Calculated properties

## free-standing fluorite (Fm-3m) CeO2(110) slab with 8 cation layers, with 1 × (O replaced by 2 F) on each face per 42 Å² cell
r2SCAN+rVV10 results
remark: not checked against measurements
surface stress along the 5.43 Å cell edge (tensile positive): -0.50 N/m
in-plane surface stress normal to the 5.43 Å lattice vector (positive = tensile): 1.86 N/m
absolute in-plane shear surface stress parallel to the 5.43 Å cell edge: 0.00 N/m